First-principles data

Task: estimate the HSE06 result for monoclinic BaSr2MgTe4 [P2/m].
Answer: computed lowest direct band-gap energy E_dir 2.072 eV

Task: estimate the LDA result for Sr4HfPbO8 [P2/m] (+6.75% shear strain between [001] and [010]).
Answer: computed lowest direct band-gap energy E_dir 1.874 eV